Calculated properties

| crystal | symmetry | case | functional | result |
|---|---|---|---|---|
| rhombohedral LaCuO3 | R-3c | +2.4% strain along the [11-20] axis, no transverse cell relaxation | PBEsol+DMFT | calculated bandgap 0.00 eV |
| tetragonal TaNbRh4Al6 | I4/mmm | - | DFT (PBEsol) | calculated bandgap 0.00 eV |
| Ba2AlTaO6 | Fm-3m | - | r²SCAN+rVV10 | electron effective mass m* 0.90 m_0 |
| YGaAl2N4 | Pmm2 | +3.6% uniaxial strain along [010] | DFT (r2SCAN) | E_strained − E_unstrained 5.907 meV per atom; axial stress under uniaxial loading (tensile positive) 4.006 GPa |